Computed values

With r²SCAN+rVV10, we obtain for one Kr atom in amorphous La2Si2O7 (at one cell's lowest site, centred 2.86 Å from the nearest atom of the undisturbed glass, closest contact Kr to O 3.01 Å, at rest) (remark: a learned potential made the glass) a Bader effective charge of krypton of 0.01 e, a maximum atomic displacement of the glass of 0.35 angstrom and a distortion energy of the glass matrix of 0.10 eV.

With r²SCAN+rVV10, we obtain for one Kr atom in InGaZnO4 (amorphous) (at one cell's bottleneck, centred 0.84 Å from the nearest atom of the undisturbed glass, closest contact Kr to Zn 2.53 Å, at the transition state) (remark: a learned potential made the glass; bonds of the glass change; the gas only turns or shifts at the saddle; one of the path's saddles is unconfirmed, so the barrier may be too low; a lower path may be missing) a Bader effective charge of krypton of 0.01 e, a maximum atomic displacement of the glass of 1.78 angstrom and a distortion energy of the glass matrix of 3.23 eV.